DFT results

formula	symmetry	system	functional	result
trigonal ordered Cd$_{0.5}$Hg$_{0.5}$Te	P3m1, #156	-3% uniaxial deformation along [11-20], cell otherwise fixed	DFT (PBEsol)	energy relative to the unstrained cell 6.293 meV/atom; uniaxial stress, positive in tension -1.916 GPa
tetragonal Pt$_{6}$AgIn	P4/mmm, #123	(110)-plane biaxial strain: -1%	MACE-MPA-0 (machine-learned potential)	energy relative to the unstrained cell 2.492 meV/atom; mean in-plane stress, positive in tension -2.438 GPa
C40 CrSi$_{2}$	-	+3% [0001] uniaxial strain	DFT (PBEsol)	energy relative to the unstrained cell 11.54 meV/atom; uniaxial stress, positive in tension 10.37 GPa
rhombohedral Ti$_{4}$CN$_{3}$	R-3m, #166	(0001)-plane biaxial strain: +3%, cell clamped out of plane	CHGNet 0.3.0 (machine-learned potential)	energy relative to the unstrained cell 29.98 meV/atom; mean in-plane stress, positive in tension 14.69 GPa
monoclinic Ge$_{5}$Si$_{9}$	Cm, #8	[001]–[010] shear strain: +3.6%	GFN1-xTB (tight binding)	energy relative to the unstrained cell 4.472 meV/atom; shear stress 1.735 GPa
LiCuIn2Te4	I-4	+1% biaxial strain in the (001) plane	PET-MAD-S 1.6 (machine-learned potential)	energy relative to the unstrained cell 0.756 meV/atom; mean in-plane stress, positive in tension 0.382 GPa
1T-SnSe$_{2}$	P-3m1, #164	+1.5% uniaxial deformation along [1-100], cell otherwise fixed	MACE-MPA-0+D3(BJ) (machine-learned potential)	energy relative to the unstrained cell 1.615 meV/atom; uniaxial stress, positive in tension 1.319 GPa
SnPtS2Se2	P3m1	-1.2% uniaxial strain along [1-100]	r²SCAN+D3(BJ)	energy relative to the unstrained cell 1.352 meV/atom; uniaxial stress, positive in tension -1.564 GPa